Computed values

Crystal & Space group & Case & Method & Work function [eV] \\
\hline
Zr2VRe3 & P63/mmc & (10-12) surface & DFT (r2SCAN) & 3.9 \\
Ta4NbGe3 & #140 & (001) facet & DFT (r2SCAN) & 3.9 \\
PrPt5 & P6/mmm & (11-21) surface & DFT (r2SCAN) & 4.7 \\
Sc5HfN4 & #12 & (001) facet & DFT (r2SCAN) & 3.5 \\
Pd2Bi & #139 & (213) facet & DFT (r2SCAN) & 4.3 \\
Ti2VMo2 & R-3m & (10-14) surface & DFT (r2SCAN) & 3.5 \\
Fe5AlSi4 & #123 & (112) facet, spin-unpolarized & DFT (r2SCAN) & 4.8 \\
V2FeGe & #40 & (110) facet & DFT (r2SCAN) & 4.1 \\
Ta4SiC2 & P63/mmc & (10-10) surface & DFT (r2SCAN) & 4.1 \\
MnNiAl2 & #139 & (103) facet & DFT (r2SCAN) & 3.9 \\
B33 nitinol & - & (110) facet, spin-unpolarized & DFT (r2SCAN) & 3.1 \\
Nb3C2 & #70 & (010) facet & DFT (r2SCAN) & 3.8 \\
ScNiZn & #62 & (101) facet, spin-unpolarized & r2SCAN+rVV10 & 3.6 \\
ZrCo2B2 & #139 & (103) facet, spin-unpolarized & DFT (r2SCAN) & 4.3 \\
LaNbN2 & Pnma & (014) surface & DFT (r2SCAN) & 3.1 \\
Au3HfTe4 & #215 & (100) facet & DFT (r2SCAN) & 5.0 \\
Sm2RhGe3 & Fmmm & (113) surface & DFT (r2SCAN) & 3.7 \\
Cu6Ge & #166 & (01-12) facet & DFT (r2SCAN) & 4.4 \\
HfPtZn & #63 & (021) facet & DFT (r2SCAN) & 3.6 \\
Ni2Ga2Ge & #164 & (02-21) facet, spin-unpolarized & DFT (PBEsol) & 4.5 \\
NiIr2 & #71 & (013) facet, spin-unpolarized & DFT (r2SCAN) & 5.5 \\
AuSb & #194 & (10-11) facet & r2SCAN+rVV10 & 4.7 \\
Tb6PdSe5 & #12 & (131) facet & DFT (r2SCAN) & 2.9 \\
Li2AgSn2 & #141 & (116) facet & r2SCAN+rVV10 & 4.1 \\